Calculations on PbSnSi₄C₃Ge₃ [#8] with r²SCAN+D3(BJ) (remark: doubtful: it includes the strain energy of another functional's geometry) yield an energy of mixing ΔE_mix (reference states: Sn₂Si₄C₃Ge₃ and Pb₂Si₄C₃Ge₃, both in space group Cm) of 51.85 meV/atom.